Simulation summary

formula; space group; system; theory; result; lab value
Ba3Y4O9; R32; -; r2SCAN+rVV10; "mass per unit volume 5.60 g cm⁻³; energy above the convex hull of competing phases 31 meV/atom; cohesive energy per atom 6.62 eV per atom"; -
W3P; I-42m; -; r²SCAN; "mass per unit volume 16.63 g cm⁻³; energy above the convex hull of competing phases 104 meV/atom; cohesive energy per atom 6.93 eV per atom; D(EF) 0.57 per eV per atom"; -
lithium tantalum oxide Li₂Ta₄O₁₁; #167; -; r²SCAN; "mass per unit volume 7.43 g cm⁻³; energy above the convex hull of competing phases 31 meV/atom; cohesive energy per atom 6.88 eV per atom"; -
rubidium silver bromide RbAg₂Br₃; #63; -; r2SCAN+rVV10; "mass per unit volume 4.75 g cm⁻³; energy above the convex hull of competing phases 40 meV/atom; cohesive energy per atom 2.85 eV per atom"; -
nickel rhodium phosphide NiRhP; #129; -; r²SCAN; "mass per unit volume 9.00 g cm⁻³; energy above the convex hull of competing phases -24 meV/atom; cohesive energy per atom 5.20 eV per atom; D(EF) 0.12 per eV per atom"; -
lutetium rhodium germanide LuRhGe; #62; -; r2SCAN+rVV10; "mass per unit volume 11.03 g cm⁻³; energy above the convex hull of competing phases -40 meV/atom; cohesive energy per atom 5.88 eV per atom; D(EF) 0.34 per eV per atom"; -
potassium calcium iodide K₂CaI₄; #55; -; r²SCAN; "mass per unit volume 3.41 g cm⁻³; energy above the convex hull of competing phases 0 meV/atom; cohesive energy per atom 3.04 eV per atom"; -
CdHg₂TeSe₂; #36; -; r2SCAN+rVV10; "mass per unit volume 7.20 g cm⁻³; energy above the convex hull of competing phases 43 meV/atom; cohesive energy per atom 2.12 eV per atom; D(EF) 0.00 per eV per atom"; -
calcium tantalum nitride CaTaN₂; #166; -; r²SCAN; "mass per unit volume 8.61 g cm⁻³; energy above the convex hull of competing phases 16 meV/atom; cohesive energy per atom 6.34 eV per atom; D(EF) 0.31 per eV per atom"; -
Li₂SiO₃; #36; -; r²SCAN; "mass per unit volume 2.55 g cm⁻³; energy above the convex hull of competing phases -42 meV/atom; cohesive energy per atom 5.44 eV per atom"; density 2.52 g/cm³ (298 K)
Dy5Ni2Sb; I4/mcm; -; r²SCAN; "mass per unit volume 9.12 g cm⁻³; energy above the convex hull of competing phases 11 meV/atom; D(EF) 0.76 per eV per atom"; -
Ti-Fe-Al compound Ti₂Fe₄Al₃; #166; -; PBEsol; "mass per unit volume 5.62 g cm⁻³; energy above the convex hull of competing phases 170 meV/atom; D(EF) 1.11 per eV per atom"; -
Y(CO3)2; I-42d; -; r²SCAN; "mass per unit volume 3.34 g cm⁻³; energy above the convex hull of competing phases 128 meV/atom; cohesive energy per atom 6.04 eV per atom; D(EF) 0.67 per eV per atom"; -
Fe2Ge; P-3m1; -; r²SCAN; "mass per unit volume 8.29 g cm⁻³; energy above the convex hull of competing phases 107 meV/atom; cohesive energy per atom 4.36 eV per atom; D(EF) 0.60 per eV per atom"; -
Ti-Mo compound TiMo₇; #229; -; r²SCAN; "mass per unit volume 9.59 g cm⁻³; energy above the convex hull of competing phases 4 meV/atom; cohesive energy per atom 5.60 eV per atom; D(EF) 0.47 per eV per atom"; -
CaLa2GeO6; R-3; -; r2SCAN+rVV10; "mass per unit volume 6.23 g cm⁻³; energy above the convex hull of competing phases 34 meV/atom; cohesive energy per atom 6.36 eV per atom"; -
half-Heusler SnCoNb; -; -; r²SCAN; "mass per unit volume 8.62 g cm⁻³; energy above the convex hull of competing phases -157 meV/atom; cohesive energy per atom 5.11 eV per atom"; density 8.51 g/cm³ (half-Heusler, polycrystal, 99.86% dense, spark plasma sintered, Archimedes)
silver zinc gallium sulfide AgZn₂GaS₄; #31; -; r²SCAN; "mass per unit volume 4.41 g cm⁻³; energy above the convex hull of competing phases 8 meV/atom; cohesive energy per atom 3.36 eV per atom"; -
magnesium aluminum sulfide Mg₂Al₂S₅; #164; -; r2SCAN+rVV10; "mass per unit volume 2.44 g cm⁻³; energy above the convex hull of competing phases 29 meV/atom; cohesive energy per atom 4.39 eV per atom"; -
gadolinium telluride Gd₄Te₇; #115; -; r²SCAN; "mass per unit volume 7.39 g cm⁻³; energy above the convex hull of competing phases 42 meV/atom; cohesive energy per atom 4.38 eV per atom; D(EF) 0.10 per eV per atom"; -
Li₂Si₂O₅; #37; -; r2SCAN+rVV10; "mass per unit volume 2.48 g cm⁻³; energy above the convex hull of competing phases 1 meV/atom; cohesive energy per atom 5.87 eV per atom"; density 2.454 g/cm³ (orthorhombic)
Sc-Pt-Bi compound ScPtBi; #129; -; r²SCAN; "mass per unit volume 10.72 g cm⁻³; cohesive energy per atom 4.73 eV per atom; D(EF) 0.414 per eV per atom"; -
scandium hafnium oxide Sc₄Hf₃O₁₂; #2; -; r²SCAN; "mass per unit volume 6.83 g cm⁻³; energy above the convex hull of competing phases 15 meV/atom; cohesive energy per atom 7.46 eV per atom"; -
AsTe₅; #164; nonmagnetic calculation; r2SCAN+rVV10; "mass per unit volume 6.65 g cm⁻³; cohesive energy per atom 2.50 eV per atom; D(EF) 0.535 per eV per atom"; -